With r2SCAN+rVV10, we obtain for AgHCl2 (R3m) a magnetic moment per atom of 0.0 μ_B/atom.
With r2SCAN+rVV10, we obtain for Ba3GaBi3PF2 (Pma2) a magnetic moment per atom of 0.0 μ_B/atom.
With r2SCAN, we obtain for PdNb2Li (P4/nmm) a magnetic moment per atom of 0.0 μ_B/atom.
Calculations on Ba2YAlO5 (P21/m) with r2SCAN yield a magnetic moment per atom of 0.0 μ_B/atom.
Calculations on Ga4Ni8HfMg3 (P-6m2) with r2SCAN yield a magnetic moment per atom of 0.0 μ_B/atom.
With r2SCAN, we obtain for Sn2Nb2ZrSc2H8 (P4/mmm) a magnetic moment per atom of 0.0 μ_B/atom.
Calculations on Sc4CaB4ON2 (P-3m1) with r2SCAN yield a magnetic moment per atom of 0.0 μ_B/atom.
Calculations on BeMgSe2 (P-4m2) with r2SCAN+rVV10 yield a magnetic moment per atom of 0.0 μ_B/atom.